## MgCd2PAs (P3m1), (11-20) surface, 4.2 Å film
PET-OMat-S (machine-learned potential) results
specific surface energy: 0.43 J m⁻²

## Hf2RuNi (P4/mmm), (110) surface, 4.5 Å film
MACE-MPA-0 (machine-learned potential) results
specific surface energy: 1.68 J m⁻²

## monoclinic FeTi2S2Se2(001) surface (No. 12), t_film = 10.5 Å
MACE-MPA-0 (machine-learned potential) results
specific surface energy: 0.99 J m⁻²

## tetragonal CuO(101) surface (No. 131), t_film = 10.1 Å
PET-OMAD-S (machine-learned potential) results
specific surface energy: 0.71 J m⁻²